Computed values

Formula	System	Method	Remark	Result
HCl-induced Sn–O bond scission in Sn(OH)₃-OSi(OH)₃ (a cluster representing tin silicate) in water	3 further explicit waters, etchant at 1 mol/L, its parts already together, a path on which the metal first binds the new group	r2SCAN-D4/SMD//B3LYP-D4	this method missed its lab check; the change with temperature is unreliable; the metal has fewer neighbors than in many solids, so may react far more easily than its film; the metal may hold too few waters; ωB97M-V's barriers on metals are below measured ones; forms with a further bridge, which can be much lower, were left out	log10 of the Eyring rate constant per bond (s⁻¹) at 80 °C and 1 M preassociated etchant 5.8
gaseous sulfur hexafluoride (SF6)	S atom (bonded to 6 F), isolated molecule	r2SCAN ΔSCF on r2SCAN+rVV10 geometries	-	EB(S 2p3/2) (E_vac = 0, calibrated to one experimental line) 180.09 eV; ΔEB(S 2p3/2) relative to S bound to 2 H in H₂S(g) 9.89 eV; initial-state part of BE(S 2p3/2) − BE(2p3/2 of S bonded to 2 H in H₂S gas) 10.07 eV; electronic relaxation part of the sulfur 2p3/2 XPS shift, referenced to S attached to 2 H in H₂S vapour -0.18 eV